DFT results

SCAN run on BaPd2PSb (P4mm), on the lattice of BaPd2PAs finished: density of states within about 0.2 eV of the Fermi energy = 0.352 states/eV per atom
DFT (LDA) run on Ge2Mo3C3Sn2 (P3m1) finished: density of states within about 0.2 eV of the Fermi energy = 0.504 states/eV per atom
DFT-PBEsol run on EuMnCoAs2 (europium manganese cobalt arsenide) (I-4m2), +1.2% uniaxial strain along [110] (remark: doubtful) finished: density of states within about 0.2 eV of the Fermi energy = 0.862 states/eV per atom, DOS spin polarization near EF = 37.88 %
LAK run on rutile-type IrO2, -0.75% biaxial strain in the (001) plane finished: density of states within about 0.2 eV of the Fermi energy = 0.468 states/eV per atom
PBE+D3 run on CaGe2 (I4/mmm) finished: density of states within about 0.2 eV of the Fermi energy = 0.413 states/eV per atom, average band velocity magnitude at EF = 9.031 10⁵ m/s
DFT-PBE run on ordered Sn0.5Ge0.5Te2, ultrathin sheet finished: density of states within about 0.2 eV of the Fermi energy = 0.581 states/eV per atom
PW91 run on TaVSe5 (tantalum vanadium selenide) (I4mm) finished: density of states within about 0.2 eV of the Fermi energy = 0.530 states/eV per atom, DOS spin polarization near EF = 49.63 %, largest single-site spin moment (m_max) = 1.187 μ_B
DFT-PBE run on rock-salt HfN (Fm-3m) finished: density of states within about 0.2 eV of the Fermi energy = 0.307 states/eV per atom, average band velocity magnitude at EF = 10.76 10⁵ m/s, shear modulus (VRH average) = 159.9 GPa, modulus of elasticity (Hill average) = 400.8 GPa, elastic tensor component C11 = 584.0 GPa, elastic tensor component C12 = 113.6 GPa; vs expt.: shear modulus 174 GPa (rock salt), Young's modulus 411 GPa (rock salt), C11 679 GPa (rock salt), C12 119 GPa (rock salt)
LDA+U run on MnB2VO6 (R-3) finished: density of states within about 0.2 eV of the Fermi energy = 0.330 states/eV per atom, DOS spin polarization near EF = 100 %, largest single-site spin moment (m_max) = 4.206 μ_B
revPBE run on Ti2PtNiSi4 (titanium platinum nickel silicide) (Pm) finished: density of states within about 0.2 eV of the Fermi energy = 0.430 states/eV per atom
DFT (r2SCAN) run on W2Cu (Fm-3m) finished: density of states within about 0.2 eV of the Fermi energy = 0.775 states/eV per atom, average band velocity magnitude at EF = 4.772 10⁵ m/s
DFT-PBEsol run on ordered W0.5Mo0.5 (Pmm2), -2.4% uniaxial strain along [010] finished: density of states within about 0.2 eV of the Fermi energy = 0.542 states/eV per atom, σ_uniaxial (tensile > 0) = -8.546 GPa
DFT-PBE run on WVO4 (tungsten vanadium oxide) (Cmmm) finished: density of states within about 0.2 eV of the Fermi energy = 0.442 states/eV per atom, DOS spin polarization near EF = 60.08 %, largest single-site spin moment (m_max) = 1.681 μ_B
vdW-DF-cx run on LaB6 (lanthanum boride) (Pm-3m) finished: density of states within about 0.2 eV of the Fermi energy = 0.128 states/eV per atom
RPBE run on ordered CoGa0.5Al0.5 (P4/mmm) finished: density of states within about 0.2 eV of the Fermi energy = 0.549 states/eV per atom, average band velocity magnitude at EF = 2.473 10⁵ m/s
DFT (r2SCAN) run on Nb2CN (P4/mmm) finished: density of states within about 0.2 eV of the Fermi energy = 0.427 states/eV per atom, average band velocity magnitude at EF = 8.089 10⁵ m/s
DFT (LDA) run on CoNiSi4 (cobalt nickel silicide) (R-3m), -0.75% uniaxial strain along [0001] finished: density of states within about 0.2 eV of the Fermi energy = 0.174 states/eV per atom, E_strained − E_unstrained = 0.739 meV per atom, σ_uniaxial (tensile > 0) = -2.332 GPa
WC run on Ti4NbN5 (titanium niobium nitride) (C2/m) finished: density of states within about 0.2 eV of the Fermi energy = 0.432 states/eV per atom
r2SCAN+rVV10 run on H2CoO2 (P-3m1), +0.8% biaxial strain in the (0001) plane (remark: doubtful: the average over energy may be far from the value at the Fermi level itself, and can even change the other way) finished: density of states within about 0.2 eV of the Fermi energy = 1.041 states/eV per atom
PBEsol+SOC run on LiRh (P-6m2), -3% biaxial strain in the (0001) plane finished: density of states within about 0.2 eV of the Fermi energy = 0.678 states/eV per atom, average band velocity magnitude at EF = 4.597 10⁵ m/s
DFT-PBEsol run on Na-Y-Bi compound NaYBi6 (P4/mmm), -3% biaxial strain in the (001) plane, other dimensions held finished: density of states within about 0.2 eV of the Fermi energy = 0.460 states/eV per atom, direction-averaged in-plane stress σip (positive for tension) = -3.907 GPa
DFT (LDA) run on Pt3Zn3Ge2 (platinum zinc germanide) (Pm), -2.4% biaxial strain in the (001) plane finished: density of states within about 0.2 eV of the Fermi energy = 0.312 states/eV per atom
DFT-PBEsol run on Sr-Ga-In compound SrGa2In2 (Imm2), -0.8% biaxial strain in the (010) plane finished: density of states within about 0.2 eV of the Fermi energy = 0.315 states/eV per atom
DFT (r2SCAN) run on Pt5PdGe2Si (Amm2), at 3 GPa finished: density of states within about 0.2 eV of the Fermi energy = 0.208 states/eV per atom